DFT results

PET-OMAD-S (machine-learned potential) predicts that the (0 1 0) facet of orthorhombic PbSnS2 (space group Amm2, No. 38) (10.2 Å thick film) has an E_surf of 0.47 J/m^2. GGA-PBE gives the (1 0 0) facet of orthorhombic ordered W0.5Mo0.5 (space group Cmmm, No. 65) (11.1 Å thick film) an average nearest-neighbor distance ⟨d_NN⟩ of 2.684 Å, a geometric slab thickness excluding atomic radii of 9.219 Å and a shortest interatomic distance d_min of 2.636 Å. GGA-PBE predicts that the (10-10) facet of wurtzite indium(III) arsenide (space group P63mc, No. 186) (7.5 Å thick film) has an ionization potential (IP) of 4.92 eV. Experimentally, InAs (F-43m) has an ionisation energy of 5.31 eV (photothreshold). AM05 gives a Li_Cu center in theta-Al2Cu (site fraction 1/8) (remark: doubtful: it includes the strain energy of another functional's geometry) a substitution energy E_sub of 0.72 eV. GGA-PBE predicts that the (0 0 1) facet of monoclinic Ru2Ir (space group C2/m, No. 12) (18.7 Å thick film) has a DOS near E_F (about ±0.2 eV) of 1.016 states/eV per atom. HSE06@PBE gives MgZnSiGeO6 (space group R3) a theoretical band-gap energy of 5.21 eV. GGA-PBE predicts that monoclinic Au2InSb (space group P21/m, No. 11) has a volume of 23.1 Å³/atom. WC predicts that the (010) surface of Mg2CdZnO4 (space group Cm) (5.1 Å film) has an ionization potential (IP) of 5.30 eV.